Calculated properties

crystal; space group; case; functional; remark; result
a-InGaZnO4; -; reaction Zn-O + HF → Zn-F + H-O of one molecule with one Zn-O bond, at one 1.99 Å bond picked as typical, with the attacked Zn bonded to 4 O, and the leaving O to 3 Zn and 1 In at angles of 107°, 108° and 126° to the bond, in the product; r2SCAN+rVV10; "a learned potential made the glass; other bonds change too; the molecule falls apart with no barrier"; "Bader charge of the attacked Zn 1.29 e; Bader charge of the leaving O -1.31 e; Bader charge of the molecule's F -0.81 e; Bader charge of the transferred H 0.63 e"
extra ruthenium atom in organosilicate glass (SiCOH) in which every Si bears one methyl group; -; for q = 0, averaged over cells with only the lowest-energy site of each counted; HSE06 on r2SCAN geometries; "not checked against measurements; the glass is a bond-switching model"; solution energy (against a free Ru atom) -1.37 eV
V_O in a Ti3AlC(001)/m-HfO2(001)/Ti3AlC(001) stack; -; in m-HfO2, 6.9 Å from the outermost atomic plane of the electrode at interface 1, coordinated by 4 Hf, 7.5×10¹³ cm⁻²; LAK; "one site in one model; not checked against measurements"; "formation energy at the electrode's Fermi level (against O2 molecules) 6.68 eV; scavenging energy to move this site's O into the electrode (negative if favourable) (between the electrode's inner atoms) 2.84 eV; scavenging energy to move this site's O into the electrode (negative if favourable) (in a vacancy of C that the electrode already has) 1.52 eV; energy to move this site's O to the nearer interface (negative if favourable) 1.13 eV"
Pt in place of one Si atom in the top plane of the Ni/Si-terminated NiSi(111) surface; -; axes b < a < c, Pt relaxes off the site; r2SCAN+rVV10 on rescaled rev-vdW-DF2 geometries; "the same calculation in rev-vdW-DF2 missed its lab check on pure metals; a host atom moved far off its site; metastable, as a structure with a displaced host atom lies lower"; "substitution energy (Pt taken from solid Pt, Si returned to solid Si) 0.69 eV; segregation energy (from the like site 4.9 Å deep, negative if this site is favored) -0.80 eV"
polar orthorhombic HfO2 with Ce substituting for 3.12% of the cations; -; zero stress, one Hf31CeO64 special quasirandom structure (SQS); hybrid DFT (HSE06); not checked against measurements; theoretical band gap (counting any defect levels) 4.16 eV
benzaldehyde adsorbed on Si(100)-(2×1), with one H on each dimer atom; -; adsorbed without dissociation, 0.85/nm²; RPBE-D3//r2SCAN+rVV10; "not checked against measurements; at best metastable, as a reacted form is lower in r2SCAN+rVV10"; adsorption energy (negative if bound) -0.34 eV
the gas-phase abstraction PtCl2(CO)2 + SiH3 → PtCl(CO)2 + SiH3Cl; -; -; transition-state theory with Eckart tunneling on CCSD(T)//ωB97X-D3(BJ); "not checked against measurements; in ωB97M-V at 300 °C it's limited by collisions, so only an upper bound; overstated, as the saddle lies below the reactants; strong spin-orbit coupling is left out; its basis overbinds saddles with such heavy atoms, so the barrier is probably too low"; "log10 of the rate constant in cm³ molecule⁻¹ s⁻¹ (100 °C, high-pressure limit) -9.4; log10 of the rate constant in cm³ molecule⁻¹ s⁻¹ (200 °C, high-pressure limit) -9.4; log10 of the rate constant in cm³ molecule⁻¹ s⁻¹ (300 °C, high-pressure limit) -9.6; log10 of the rate constant in cm³ molecule⁻¹ s⁻¹ (400 °C, high-pressure limit) -10.0"
N,N'-dimethylacetamidinate (Me-amd) adlayer on Al/Co-terminated CoAl(110); -; 1.6 nm² cell, Me-amd: N,N'-dimethylacetamidinate; rev-vdW-DF2; -; "work function (3.1 per nm²) 2.74 eV; mean Bader charge per adsorbate (3.1 per nm²) -0.73 e; work function (3.8 per nm²) 2.27 eV; mean Bader charge per adsorbate (3.8 per nm²) -0.82 e"
amorphous In-Zn-O with In:Zn = 1:1; -; "O atom (bonded to 3 In and 1 Zn; 2.63 Å from the defect) at an O vacancy holding two H (charge +2; as one H on metal and a hydroxyl; the missing O was bonded to 4 In; nearest metals In at 1.9 Å, In at 2.2 Å, In at 2.3 Å, In at 2.3 Å and Zn at 3.5 Å)"; DFT (r2SCAN); "not checked against measurements; a learned potential made the glass; without the cell's charged background, about 0.2 eV higher per unit of positive charge; with the core hole its sign may differ"; "initial-state O 1s binding-energy shift (relative to its element's mean in the defect-free film) 0.30 eV; initial-state O 1s binding-energy shift (relative to the same atom without the defect) 0.35 eV"
the gas-phase dissociative ionization e⁻ + c-C2H4O → C2H3O (SMILES [CH]1CO1) + H⁺ + 2 e⁻; -; parent molecule: ethylene oxide; r2SCAN-D4//ωB97X-D3(BJ); -; thermochemical threshold energy at 0 K 17.81 eV
isolated neutral Ga–Os atom pair; -; spin-polarized (unrestricted), lowest state found; scalar-relativistic LDA; unlike r2SCAN's; "net number of unpaired spins (1.4 Å apart) 1; net number of unpaired spins (1.5 Å apart) 1"
(111)-oriented CoSi2 with a bare surface ending in the atomic planes Si, Co, Si; -; "surface Co atom (bonded to 7 Si, and to Ti of the adsorbate; 0.5 Å below the adsorbate-free surface's top heavy atom) beside intact adsorbed TiF4, surface coverage 0.91 nm⁻²"; r2SCAN ΔSCF on r2SCAN+rVV10 geometries; its lab check passed, but had no case like this; "core-level Co 2p3/2 binding-energy shift (relative to the substrate's own line) 0.23 eV; initial-state part of the Co 2p3/2 shift (relative to the substrate's own line) 0.31 eV; final-state (screening) part of the Co 2p3/2 shift (relative to the substrate's own line) -0.08 eV"
the gas-phase dissociation GaMeI⁻ → GaI + CH3⁻; -; -; ωB97M-V//ωB97X-D3(BJ); not checked against measurements; dissociation energy at 0 K 2.99 eV
gas-phase dissociation Se(OH)(OEt) → Se(OH) + OEt; -; -; B2GP-PLYP-D3(BJ)//ωB97X-D3(BJ); "not checked against measurements; a structure keeps a stray imaginary mode"; bond dissociation energy at 0 K 2.42 eV
atomic O adsorbed on bare Pd(111); -; coverage 0.95 per nm²; r2SCAN+rVV10; -; "deformation energy of the surface 0.11 eV; interaction energy of the deformed adsorbate and surface -4.49 eV; nonlocal dispersion term of the adsorption energy -0.12 eV; zero-point energy change on adsorption 0.08 eV; highest harmonic wavenumber of the adsorbate 436 cm-1"
RhH(PF3)4* → Rh(PF3)4* + H* on Al/Rh-terminated RhAl(110); -; -; RPBE//rev-vdW-DF2; "further bonds break past the saddle; the reactant is unbound in this method, so this means little"; activation barrier from the adsorbed reactant 0.84 eV
gas-phase electron-impact dissociative ionization TeS + e⁻ → Te⁺ + S + 2e⁻; -; -; CCSD(T)//ωB97X-D3(BJ); not checked against measurements; thermochemical threshold energy at 0 K 11.99 eV
Hf substituting for Al at the 180° domain wall on (21-30) in wurtzite AlN; -; inversion domain boundary (IDB*) stepping via migration of its kinks, kink spacing 2½ cells, -2% biaxial strain normal to the polar axis, q = +1, 81 Å² of wall per defect; r2SCAN on r2SCAN+rVV10 geometries; "not checked against measurements; uncorrected for its images' field, which can attract the wall"; "barrier for the wall to step through the defect (easier direction) 0.972 eV; barrier for the wall to step through the defect (harder direction) 0.984 eV; highest overall climb for the wall to pass the defect (easier direction) 1.371 eV; highest overall climb for the wall to pass the defect (harder direction) 1.380 eV"
CH2NCHC(CH2)O* + O* → CH2C(O)CHNCH* + OH* step on the (111) surface of Cu; -; -; rev-vdW-DF2; this method missed its lab check; activation barrier from the separately adsorbed reactants 1.05 eV
β-Si3N4; P63/m; C on Si's site next to P on Si's site, charge +1, atom: C with 3 N at 1.38 to 1.41 Å, part of the defect; PBEsol ΔSCF on r2SCAN geometries; such values missed their lab check; core-level C 1s binding-energy shift (relative to C on Si's site at charge 0) -0.24 eV
bixbyite In2O3; Ia-3, no. 206; Be_i diffusion, path: the lowest for long-range travel, charge +2; DFT (r2SCAN); "a rival form or path lies close; not checked against measurements"; "lowest principal value of the saddle's elastic dipole less the ground state's orientation average (positive if it expands the crystal) -14.4 eV; middle principal value of the saddle's elastic dipole less the ground state's orientation average (positive if it expands the crystal) -3.2 eV; highest principal value of the saddle's elastic dipole less the ground state's orientation average (positive if it expands the crystal) 0.5 eV"
surface reaction (CH3)2NNH2_ads → CH3N(CH2)NH2_ads + H_ads on single-crystal Mo(110); -; -; harmonic transition-state theory on rev-vdW-DF2; this method missed its lab check on barriers; "log10 of the forward rate constant in s⁻¹ (200 °C) 8.8; log10 of the forward rate constant in s⁻¹ (300 °C) 9.4; log10 of the forward rate constant in s⁻¹ (400 °C) 9.9; log10 of the backward rate constant in s⁻¹ (300 °C, per site at unit coverages) 1.5; log10 of the reaction probability per collision from the gas (300 °C) 0.0"
Mo on W's site beside a vacancy of Se in free-standing monolayer 2H-WSe2; -; -; rev-vdW-DF2; -; most stable charge with Fermi level in mid gap 0.00 e
uncharged aqueous species [Cu(C2H2O2S)(H2O)3]; -; "square pyramidal, doublet, ligand bound by 1 carboxyl O and 1 thiol S; ligand, in any protonation state: thioglycolate"; B3LYP-D4/C-PCM with no outer waters; -; "bond length from Cu to the ligand's carboxyl O 1.955 Å; bond length from Cu to the ligand's thiol S 2.264 Å; shortest bond length from Cu to water 2.078 Å; longest bond length from Cu to water 2.361 Å"